YCuSn [P63/mmc] | r²SCAN | calculated band gap: 0.00 eV
O3-NaScO₂ | HSE06 | calculated band gap: 5.83 eV